Within B2GP-PLYP-D3(BJ)//ωB97X-D3(BJ), H⁺ fragment ion production via e⁻ + TeHF → TeF + H⁺ + 2e⁻ in the gas phase (remark: not checked against measurements) is found to have a 0 K thermochemical threshold energy of 16.10 eV. Within r2SCAN-D4//ωB97X-D3(BJ), I⁺ fragment ion production via e⁻ + WI$_5$ → WI$_4$ + I⁺ + 2e⁻ in the gas phase (remark: not checked against measurements; includes a large, rough spin-orbit shift) is found to have a 0 K thermochemical threshold energy of 11.55 eV. Within PBE0-D3(BJ)//ωB97X-D3(BJ), the gas-phase DEA reaction PtCl(CO) + e⁻ → Pt(CO)⁻ + Cl (remark: not checked against measurements) is found to have a 0 K thermochemical threshold energy of 2.08 eV. Within ωB97M-V//ωB97X-D3(BJ), the gas-phase electron-impact dissociative ionization Co(CO)$_3$ + e⁻ → CO⁺ + Co(CO)$_2$ + 2e⁻ (remark: not checked against measurements; the double hybrid and the other functionals disagree) is found to have a 0 K thermochemical threshold energy of 15.35 eV. Within PBE0-D3(BJ)//ωB97X-D3(BJ), the gas-phase ion-pair formation e⁻ + NEt → CH3CHN⁺ (rearranged) + H⁻ + e⁻ (parent molecule: ethylnitrene) (remark: not checked against measurements) is found to have a 0 K thermochemical threshold energy of 7.29 eV. Within B2GP-PLYP-D3(BJ)//ωB97X-D3(BJ), the gas-phase dissociative ionization e⁻ + ScCl2(NHMe) → ScCl(NHMe)⁺ + Cl + 2 e⁻ (remark: not checked against measurements) is found to have a 0 K thermochemical threshold energy of 11.59 eV. the gas-phase dissociative electron attachment e⁻ + ZrCl2(OEt) → ZrCl2 + OEt⁻ was studied in B2GP-PLYP-D3(BJ)//ωB97X-D3(BJ) (remark: not checked against measurements), where its 0 K thermochemical threshold energy equals 3.77 eV. the La⁺ + O + 2e⁻ channel of gas-phase LaO electron ionization was studied in PBE0-D3(BJ)//ωB97X-D3(BJ) (remark: not checked against measurements; an atom's spin-orbit lowering may be too small), where its 0 K thermochemical threshold energy equals 13.17 eV.